crystal & space group & case & theory & remark & result & observed \\
\hline
LaCu7O12 & Im-3 & neutral antisite La on the Cu sublattice (La_Cu) (6-fold site), 40 atoms per supercell & r²SCAN & - & average outward displacement of the defect's nearest neighbors 0.271 Å; largest displacement of a host atom 0.279 Å & - \\
Se & Cmcm & (110) surface, 8.7 Å film & HSEsol & - & WF 5.05 eV & Se (gray, P3121): work function 5.9 eV (listed as electronic, not thermal, work function) \\
YbPb & P4/mmm & (101) surface, 11.0 Å film & MS-PBEl & - & WF 3.62 eV & - \\
Y2AuZn5 & P21/m & Sn on the Zn site (Sn_Zn) (6-fold site), on 1 of 20 sublattice sites & MACE-MPA-0 (machine-learned potential) & - & energy of substitution -0.10 eV & - \\
Y5SnSe4 & I4/m & I on the Se site (I_Se), on 1 of 12 sublattice sites & OFR2 & doubtful: it includes the strain energy of another functional's geometry & energy of substitution 2.15 eV & - \\
C15 NbCr2 & Fd-3m & Pd substituting for Cr, 1 in 16 & HSE & - & near-Fermi-level density of states (DOS, window half-width ≈ 0.4 eV) 0.714 states/eV per atom & - \\
Hg5SeTe4 & I-4 & (100) surface, 15.3 Å film & DFT-LDA & - & VBM depth below vacuum 5.29 eV & - \\
EuIrSn2 & Cmcm & - & PBEsol+SOC & - & net spin moment 1.69 μB/atom & - \\
Os4Sb4Te3S & P1 & - & GGA-PBEsol & - & effective mass of electrons 0.59 m_e & - \\
MgSc2Fe & P4/mmm & (110) facet, film thickness 6.6 Å & r²SCAN & - & average nearest-neighbor distance 2.726 Å; film thickness (nucleus to nucleus) 4.492 Å; shortest interatomic distance 2.504 Å & - \\
FrAu3Se2 & P-3m1 & Ag on the Au site (Ag_Au), on 1 of 18 sublattice sites & vdW-DF2 & doubtful: it relaxed to a cell whose proportions differ from the given one's by over 8% & energy of substitution 0.06 eV & - \\
Hf2Au2In & P42/mnm & (100) surface, 11.2 Å film & vdW-DF-cx & - & calculated band gap Eg 0.00 eV & - \\
TiTaIr2 & P4/mmm & - & DFT-LDA & - & near-Fermi-level density of states (DOS, window half-width ≈ 0.4 eV) 0.627 states/eV per atom & - \\
HfTiMo2W2O18 & I4mm & - & HISS & doubtful: the cells may be in different spin or electronic states, so their differences needn't come from the stated change & near-Fermi-level density of states (DOS, window half-width ≈ 0.4 eV) 0.141 states/eV per atom; maximum site-projected spin moment 1.501 Bohr magnetons & - \\
La3HfSb5 & P63/mcm & Zr on the La site (Zr_La), on 1 of 12 sublattice sites & r2SCAN+SOC & doubtful: it includes the strain energy of another functional's geometry & energy of substitution 2.33 eV & - \\
Sr5InAl8 & R-3m & neutral Al vacancy (V_Al) (3-fold site), 28 atoms per supercell & HSE & - & near-Fermi-level density of states (DOS, window half-width ≈ 0.4 eV) 0.398 states/eV per atom & - \\
FeCo3Pd3 & Imm2 & (100) facet, film thickness 6.6 Å & GGA-PBEsol & - & near-Fermi-level density of states (DOS, window half-width ≈ 0.2 eV) 1.033 states/eV per atom; spin polarisation in the vicinity of the Fermi level -69.46 %; maximum site-projected spin moment 3.033 Bohr magnetons & - \\
Sr2Zr3O8 & C2/m & (110) facet, film thickness 11.2 Å & r2SCAN+D3(BJ) & - & VBM depth below vacuum 5.80 eV & - \\
Fe2Co2PtNi & P-3m1 & (10-10) facet, film thickness 7.0 Å & WC & doubtful: the cells may differ in a second way, such as a distortion that only some of them made, so their differences needn't come from the stated change & near-Fermi-level density of states (DOS, window half-width ≈ 0.2 eV) 0.917 states/eV per atom; spin polarisation in the vicinity of the Fermi level -57.31 %; maximum site-projected spin moment 2.736 Bohr magnetons & - \\
Y2Ir3PdGa4 & P-4m2 & neutral Ga vacancy (V_Ga) (site 1 of 3), relative to the pure elements, supercell of 30 atoms & GGA-PBEsol & - & defect formation enthalpy ΔHf 1.51 eV & - \\
TiCoAgAl & P4mm & - & HSE12s & - & calculated band gap Eg 0.00 eV & - \\
Ga2MnWO8 & Cmmm & (010) facet, film thickness 10.0 Å & r²SCAN & - & VBM depth below vacuum 7.33 eV & - \\
Cs3K2AuAs2 & R-3m & - & PET-MAD-S 1.6 (machine-learned potential) & - & bulk modulus B 19 GPa & - \\
AlBAs2 & R3m & (11-20) facet, film thickness 9.2 Å & r²SCAN & - & E_vac − E_CBM 4.45 eV & - \\
HfTa3C2As2 & P3m1 & - & PET-OMat-S (machine-learned potential) & - & lowest q = 0 optical phonon frequency ν_opt (minus sign if imaginary) 78.36 cm-1 & - \\
TiPd3Zn2 & P4/mmm & neutral Pd vacancy (next to 4 Pd and 8 Zn), 24-atom cell & r²SCAN & - & average outward displacement of the defect's nearest neighbors -0.042 Å; largest displacement of a host atom 0.063 Å & - \\
LaRhPdSbAs & - & (100)-oriented film, slab thickness of about 9 Å, surface indexed in the ordered cell & rMGGAC & - & WF 4.12 eV & - \\
AuTlSb & Pna21 & - & HSE & - & near-Fermi-level density of states (DOS, window half-width ≈ 0.4 eV) 0.220 states/eV per atom & - \\
InGa2Te3 & - & sheet & r²SCAN & - & E_vac − E_CBM 3.53 eV & - \\
Ba2WO5 & Pnma & Mn substituting for W, 1 in 4 & optB88-vdW & - & cell spin magnetic moment 1 Bohr magnetons; maximum site-projected spin moment 0.946 Bohr magnetons & - \\
SrV2P4O14 & P-1 & Sb on the P site (Sb_P) (site 1 of 2), on 1 of 8 sublattice sites & GGA-PBEsol & - & energy of substitution 5.05 eV & - \\
InGa2P2Sb & Cm & (010) facet, film thickness 6.2 Å & PBEsol+D3 & - & VBM depth below vacuum 5.17 eV & - \\